compound & symmetry & theory & rigidity modulus [GPa] & tensile modulus [GPa] & lateral contraction ratio ν & density [g/cm³] & bulk modulus (K) [GPa] & universal anisotropy index A^U & observed \\
\hline
rhombohedral Rh₃Mg₂P & R-3m, No. 166 & DFT (r2SCAN) & 71.4 & 187 & 0.31 & 7.19 & 163 & 0.33 & - \\
tetragonal CoYP & I4₁md, No. 109 & DFT (r2SCAN) & 61.8 & 159 & 0.29 & 5.91 & 126 & 0.05 & - \\
orthorhombic NiTh & Pnma, No. 62 & DFT (r2SCAN) & 18.6 & 52.0 & 0.40 & 11.3 & 82.3 & 0.75 & - \\
monoclinic Pb₂Zn₃P₂O₁₄Te₂ & P2₁/c, No. 14 & DFT (r2SCAN) & 30.4 & 79.5 & 0.31 & 6.03 & 65.5 & 0.40 & Pb2Zn3P2O14Te2 (monoclinic): density 6.003 g/cm³ (calculated from X-ray cell) \\
A15 Fe & - & DFT (r2SCAN) & 71.9 & 189 & 0.31 & 7.72 & 167 & 1.6 & Fe (Im-3m): shear modulus 81.6 GPa (293 K), Young's modulus 210 GPa (99% Fe); Fe (bcc, Im-3m): bulk modulus 173 GPa; Fe (α, Im-3m): Poisson's ratio 0.28 (293 K); Fe (α, bcc, Im-3m): density 7.87 g/cm³ (298 K) \\
tetragonal CuPt₂Y & P4/mmm, No. 123 & DFT (r2SCAN) & 61.2 & 162 & 0.33 & 13.5 & 156 & 0.17 & - \\
monoclinic ZrCrKS₄ & Pm, No. 6 & DFT (r2SCAN) & 21.5 & 54.1 & 0.26 & 3.02 & 34.7 & 2.7 & - \\
monoclinic Pd₃LaSi₂ & C2/m, No. 12 & DFT (r2SCAN) & 51.7 & 137 & 0.33 & 8.05 & 133 & 0.36 & - \\
trigonal RhMgTeO₆ & P-31c, No. 163 & DFT (r2SCAN) & 68.7 & 177 & 0.28 & 5.80 & 126 & 0.43 & - \\
orthorhombic ZrSc₂O & Cmmm, No. 65 & DFT (r2SCAN) & 58.3 & 144 & 0.24 & 4.58 & 91.4 & 0.15 & - \\
CaZrV2O8 & I-4m2 & DFT (r2SCAN) & 56.6 & 151 & 0.33 & 3.97 & 144 & 2.0 & - \\
tetragonal Pt₉CoSc₂ & P4/mmm, No. 123 & DFT (r2SCAN) & 93.0 & 245 & 0.32 & 17.2 & 227 & 0.30 & - \\
monoclinic Ga₃Ru₄Zr₂ & C2/m, No. 12 & DFT (r2SCAN) & 57.2 & 156 & 0.36 & 9.49 & 188 & 2.3 & - \\
monoclinic CoGeS & P2₁/c, No. 14 & DFT (r2SCAN) & 103 & 247 & 0.20 & 6.34 & 138 & 0.50 & - \\
cubic GaCuSc₂ & Fm-3m, No. 225 & DFT (r2SCAN) & 52.5 & 132 & 0.26 & 5.18 & 92.4 & 0.48 & - \\
cubic InPt₄Nd & F-43m, No. 216 & DFT (r2SCAN) & 53.5 & 145 & 0.36 & 15.4 & 170 & 0.29 & - \\
BaIr2In9 & P6/mmm & DFT (r2SCAN) & 34.3 & 88.2 & 0.29 & 8.65 & 67.0 & 0.18 & - \\
ZrNbZn4 & F-43m & DFT (r2SCAN) & 76.3 & 192 & 0.26 & 7.88 & 131 & 0.02 & - \\
orthorhombic OsLa₃O₇ & Cmcm, No. 63 & DFT (r2SCAN) & 66.1 & 169 & 0.28 & 7.43 & 121 & 0.45 & - \\
Sc3Pd2Al7 & R-3m & DFT (r2SCAN) & 70.3 & 173 & 0.23 & 4.30 & 108 & 0.04 & - \\
cubic FeHf & Pm-3m, No. 221 & DFT (r2SCAN) & 84.8 & 216 & 0.27 & 12.7 & 157 & 0.20 & - \\
monoclinic Ni₂SmB₂ & C2/c, No. 15 & DFT (r2SCAN) & 68.6 & 181 & 0.32 & 7.76 & 168 & 0.80 & - \\
orthorhombic CuNb₂Si₂ & Immm, No. 71 & DFT (r2SCAN) & 111 & 281 & 0.26 & 7.00 & 197 & 0.21 & - \\
tetragonal Mn₂Ca₃O₆ & I4/mmm, No. 139 & r²SCAN+U & 82.5 & 206 & 0.25 & 4.06 & 134 & 0.26 & - \\
orthorhombic MgSc₃O & Cmmm, No. 65 & DFT (r2SCAN) & 56.5 & 139 & 0.23 & 3.19 & 84.0 & 0.61 & - \\
rhombohedral HoNaSe₂ & R-3m, No. 166 & r²SCAN+rVV10 & 30.8 & 75.4 & 0.22 & 5.79 & 44.4 & 0.42 & - \\
tetragonal Ga₄PtIr₃ & P4/mmm, No. 123 & DFT (r2SCAN) & 59.2 & 163 & 0.38 & 15.4 & 227 & 1.5 & - \\
tetragonal InMg₃ & I4/mmm, No. 139 & DFT (r2SCAN) & 21.0 & 54.3 & 0.30 & 3.48 & 44.2 & 0.03 & - \\
kyawthuite (BiSbO₄) & - & DFT (r2SCAN) & 64.3 & 159 & 0.23 & 8.31 & 84.2 & 2.2 & - \\
Mg6Zn5In & P2/m & DFT (r2SCAN) & 18.1 & 49.0 & 0.35 & 4.44 & 54.5 & 6.9 & - \\
mawbyite (PbFe₂As₂O₁₀H₂) & - & r²SCAN+U & 46.4 & 120 & 0.29 & 5.30 & 94.2 & 0.25 & PbFe2As2O10H2 (carminite, Cccm): density 5.22 g/cm³ \\
rhombohedral BiCaF₆ & R-3, No. 148 & DFT (r2SCAN) & 9.8 & 19.8 & 0.01 & 4.26 & 2.2 & 19 & - \\